The reaction OH* + BuSH → SBu* + H2O (BuSH = butanethiol) on methylated amorphous SiO2 (a model of SiOCH), with 2.8 Si-CH3 and 1.4 OH per nm² (1.45 nm² cell, gas at 10 Pa) was studied in transition-state theory on rev-vdW-DF2//r2SCAN+rVV10 (remark: this method missed its lab check on sticking probabilities; one patch of a glass that a learned potential made; the slab may have a lower form; with estimated vibrations), where its Arrhenius activation energy of the reaction from the adsorbed state at 250 °C equals 1.61 eV, its common logarithm of the forward reaction rate coefficient (per second, from the adsorbed state) at 250 °C equals -4.0, its log10 of the reverse rate constant in s⁻¹ at 250 °C equals 4.4 and its lg of the reactive collision probability at the surface at 250 °C equals -14.9. Within transition-state theory on r2SCAN+rVV10, the reaction Hf(NO3)4 → HfN4O12* (with its ring open) at a full inhibitor layer of acetic acid (bound by AcOH → C2H3O2* + ½ H2; 7.6 per nm²), less one molecule per cell, on bare Ru(0001) (1.57 nm² cell, gas at 10 Pa) (remark: not checked against measurements; from a constrained structure, not a true saddle; the adsorbed precursor is ionized, so this holds only at about one per cell; the top may be a constrained point on the way into the layer; with estimated vibrations) is found to have an Arrhenius activation energy of the reaction from the adsorbed state at 250 °C of 0.32 eV, a log10 of the forward prefactor in s⁻¹ at 250 °C, with the adsorbed state as the initial state of 12.3 and a common logarithm of the forward reaction rate coefficient (per second, from the adsorbed state) at 250 °C of 9.2. The reaction IMe → C5H7N2* + H* (by C-H scission; IMe = 1,3-dimethylimidazol-2-ylidene) on clean Cu(111) (0.88 nm² periodic slab, gas held at 10 Pa) was studied in transition-state theory on r2SCAN+rVV10 (remark: this method missed its lab check on sticking probabilities), where its Arrhenius activation energy of the reaction from the adsorbed state at 250 °C equals 0.93 eV, its log10 of the forward prefactor in s⁻¹ at 250 °C, with the adsorbed state as the initial state equals 12.3, its common logarithm of the forward reaction rate coefficient (per second, from the adsorbed state) at 250 °C equals 3.3, its log10 of the reverse rate constant in s⁻¹ at 250 °C equals 4.8 and its lg of the reactive collision probability at the surface at 250 °C equals 0.0. The reaction Mo(cht)(CO)3 → Mo(cht)(CO)2* + CO (Mo(cht)(CO)3 = tricarbonyl(cycloheptatriene)molybdenum) on a-Si3N4 with 4.3 NH2/nm² and 4.3 NH/nm² (1.16 nm² periodic slab, gas held at 10 Pa) was studied in transition-state theory on ωB97M-V//r2SCAN+rVV10 (remark: r2SCAN+rVV10 missed its lab check on sticking probabilities; its edge-sharing tetrahedra may be unusually reactive; one patch of a glass that a learned potential made; the slab has a lower form), where its Arrhenius activation energy of the reaction from the adsorbed state at 250 °C equals 1.49 eV, its common logarithm of the forward reaction rate coefficient (per second, from the adsorbed state) at 250 °C equals -2.2, its log10 of the reverse rate constant in s⁻¹ at 250 °C equals 2.7 and its lg of the reactive collision probability at the surface at 250 °C equals -11.7.